LAK run on AlGa7Ge4O20 (P2) (remark: doubtful: it includes the strain energy of another functional's geometry) finished: E_f = -2.2 eV/atom
DFT (PBEsol) run on CoCu7 (I4/mmm) finished: a-axis lattice constant = 5.021 Å, unit-cell parameter c = 7.105 Å
vdW-DF3-opt2 run on A15 V3Pd, Ti dopant on a Pd site, site fraction 1/8 finished: near-Fermi-level density of states (DOS, window half-width ≈ 0.4 eV) = 1.245 states/eV per atom
MACE-MPA-0 (machine-learned potential) run on Hf2TiSiC4 (P3m1) (remark: doubtful: it relaxed to a cell whose proportions differ from the given one's by over 8%) finished: minimum optical phonon frequency ω_min at the Γ point (imaginary modes negative) = 61.06 cm⁻¹
r2SCAN meta-GGA run on ScPt2Si2 (P4/nmm), Sn dopant on a Si site (4-fold site), site fraction 1/16 finished: near-Fermi-level density of states (DOS, window half-width ≈ 0.4 eV) = 0.435 states/eV per atom
mBEEF run on Ir3Cu (P4/mmm), neutral Ir-on-Cu antisite defect, Cu-rich case, periodic cell with 32 atoms (remark: doubtful: it includes the strain energy of another functional's geometry) finished: energy of formation = 0.0 eV
PET-OMat-S (machine-learned potential) run on Ti2PSb (P63/mmc), Sn substituting for Sb, 1 in 8 finished: substitution energy E_sub = 0.5 eV
HSE06 hybrid DFT run on CaLa2ZrO6 (R-3), (11-20) surface, 6.0 Å film finished: computed band gap Eg = 4.5 eV